DFT results

## Al2O3 on (001) silicon, Al atom (bonded to 5 O at 1.75 to 1.98 Å; 2.5 Å from the defect's centre; 2.0 Å into the amorphous Al2O3 from the interface) at an O vacancy with added 2 H (charge +2; 1.0 Å into the amorphous Al2O3 from the interface) in a stack
r²SCAN ΔSCF on HSE06 geometries results
remark: atoms' shifts narrowly missed their lab check; one small model of the interface; includes a wider rearrangement of the stack; the passivant doesn't stay bonded at the defect; the frozen core made Al's shifts 12% off in test molecules
Al 2p chemical shift relative to the same atom in the absence of the defect: 0.36 eV

## Al2O3/As-terminated In0.5Ga0.5As(001), Al atom (bonded to 1 F at 1.70 Å and 4 O at 1.82 to 2.03 Å; bonded to the added F; 2.3 Å into the amorphous Al2O3 from the interface) at an As dangling bond (backed by one As, one Ga and one In) with added F (charge -2; at the interface) in a stack
HSE06 ΔSCF results
remark: atoms' shifts narrowly missed their lab check; one small model of the interface; the alloy is an ordered stand-in; the passivant doesn't stay bonded at the defect; the defect has rebonded away from its first site; the frozen core made Al's shifts 12% off in test molecules
Al 2p chemical shift relative to the same atom in the absence of the defect: -1.21 eV

## monoclinic HfO2(001) between Ti3AlC(001) electrodes, Al atom (bonded to 1 O at 1.90 Å and 5 Ti at 2.76 to 3.14 Å; 2.7 Å from the defect's centre; in the electrode's outer plane) at a Ti vacancy (in the electrode's outer plane) in a stack
r²SCAN ΔSCF results
remark: atoms' shifts narrowly missed their lab check; one small model of the interface; atoms move off their sites; the stack's own moments are left out; the frozen core made Al's shifts 12% off in test molecules
Al 2p core-level shift relative to the mean binding energy inside the defect-free electrode: 0.88 eV

## amorphous Al2O3/amorphous InGa3Zn2O8 heterostructure, added Al atom (bonded to 4 O at 1.77 to 1.85 Å; 2.1 Å into the amorphous InGa3Zn2O8 from the interface) at Al on Ga's site (charge 0; 2.1 Å into the amorphous InGa3Zn2O8 from the interface) in a stack
HSE06 ΔSCF results
remark: atoms' shifts narrowly missed their lab check; one small model of the interface; the frozen core made Al's shifts 12% off in test molecules; includes this model's interface dipole
Al 2p binding energy shift relative to the average inside the defect-free amorphous Al2O3: 0.24 eV

## C (Fd-3m), Al on C's site next to As on C's site, charge +2, atom: Al with 9 C at 1.79 to 2.18 Å and 1 As at 2.23 Å, part of the defect
PBEsol ΔSCF on r²SCAN geometries results
remark: such values missed their lab check, which had only other elements; one k-point can split like atoms by about 0.3 eV; less sure, as charge may have moved towards the hole
Al 2p core-level binding energy shift relative to substitutional Al on the C site in charge state -1: 5.96 eV

## amorphous Al2O3 layer between (001)-oriented TaN electrodes, Al atom (bonded to 5 O at 1.84 to 2.15 Å and 1 N at 2.00 Å; 1.9 Å into the amorphous Al2O3 from the electrode's outer plane) in a stack
r²SCAN ΔSCF results
remark: atoms' shifts narrowly missed their lab check; one small model of the interface; the stack has a lower, rebuilt form; the shift's zero is unsure by a few tenths of an eV; the frozen core made Al's shifts 12% off in test molecules
ΔBE(Al 2p) vs. the mean in amorphous Al2O3 at 3–5.5 Å from the metal: -0.89 eV